r2SCAN+rVV10 predicts that the reaction Hf* + 4 F* + 3 Hacac(g) → HfF(acac)3(g) + 3 HF(g) at the added Hf atom (originally bonded to 6 F) on HfF4(100) + 1 HfF4 unit (1.52 nm² cell) (remark: this method missed its lab check on which materials etch) has an overall reaction energy per atom removed of 1.80 eV.

r2SCAN+rVV10 gives the reaction Al* + 3 F* + 2 Al(CH3)3(g) → Al vacancy + 3 AlF(CH3)2(g) at a top Al atom (originally bonded to 2 O and 2 F) on non-crystalline Al2O3 with 7.2 F atoms per square nanometre (1.11 nm² cell) (remark: this method missed its lab check on which materials etch; one patch of a glass that a learned potential made; the surface is metastable, as it has a lower form) an overall reaction energy per atom removed of 2.78 eV.

r2SCAN+rVV10 gives the reaction Al* + 3 F* + HBr(g) → AlF2Br(g) + HF(g) at the added Al atom (originally bonded to 5 F) on AlF3/α-AlF3(01-12) with one AlF3 unit added (1.92 nm² cell) (remark: this method missed its lab check on which materials etch) an overall reaction energy per atom removed of 3.73 eV.